Simulation summary

We ran HSE on Zr2Te (space group C2/m, #12) and found that its near-Fermi-level density of states (DOS, window half-width ≈ 0.4 eV) is 0.542 states/eV per atom. We ran r²SCAN on FeNiGe (space group P63/mmc) (remark: not the ground state) and found that its formation enthalpy is -0.12 eV per atom.